At the r2SCAN+rVV10 level, a freestanding Hf₀.₅Zr₀.₅O₂ membrane with (001) faces and 6 cation layers, derived from the tetragonal P42/nmc polymorph (Miller indices referred to a 3.6 × 3.6 × 5.2 Å cell, alternating Hf and Zr planes, 2 O each replaced by 2 F per surface per 26 Å² cell) (remark: not checked against measurements) shows an energy of the parent bulk crystal relative to the bulk monoclinic (P21/c) phase of 94.5 meV per cation. At the PBEsol on r2SCAN+rVV10 geometries level, a free-standing (110) film of 5 cation layers cut from polar orthorhombic (Pmn21) HfO2 (indexed on a 3.4 × 5.1 × 3.8 Å cell, in-plane lattice relaxed, with areas as cut, bare) (remark: not checked against measurements) shows an energy of the parent bulk crystal relative to the bulk monoclinic (P21/c) phase of 115.1 meV per cation.